DFT results

Y2Sc3In2N7 (space group Imm2), Pb substituting for In (site 1 of 2), 1 in 4 by MACE-MPA-0+D3(BJ) (machine-learned potential) → substitution energy 1.65 eV
NbAs (space group I41md), Mo substituting for Nb, 1 in 18 by PET-OMat-S (machine-learned potential) → substitution energy 1.00 eV
trigonal Se (space group P3₁21), substitutional S, 1 out of 27 by PET-OMat-S+D3(BJ) (machine-learned potential) → substitution energy 0.00 eV
trigonal Al1 Ga3 Sb4 (space group P3m1), Se-for-Sb substitution (site 1 of 4), 1 out of 16 by DFT-r2SCAN → substitution energy 0.10 eV
orthorhombic C1 Hf2 Mo2 N1 (space group Cmmm), B-for-N substitution, 1 out of 4 by DFT-PBEsol → substitution energy 2.57 eV
hexagonal Mo1 N2 Zr1 (space group P6̄m2), C-for-N substitution, 1 out of 18 by r2SCAN+D3(BJ) → substitution energy 0.93 eV
trigonal Al1 As1 Ga1 P1 (space group P3m1), In-for-Ga substitution (next to 3 As and 1 P), 1 out of 8 by DFT-PBEsol → substitution energy 0.55 eV
trigonal C1 Hf2 N2 Ti1 (space group P3m1), B-for-C substitution, 1 out of 4 by DFT-r2SCAN → substitution energy 0.95 eV